r2SCAN meta-GGA gives a sheet of Si5C3 an E_vac − E_CBM of 3.31 eV.
r2SCAN meta-GGA predicts that a neutral In vacancy defect (Vac_In) (site 2 of 7) in In₇P₂As₅ (R3m, no. 160) (42 atoms per supercell) has a mean outward displacement of first-shell atoms from the defect site of -0.271 Å and a largest displacement of a host atom of 0.289 Å.